Calculated properties

[r2SCAN+U] spinel Li2MnCl4: rise of pressure for each kelvin at fixed volume and 300 K by r2SCAN+U = 2.93 MPa/K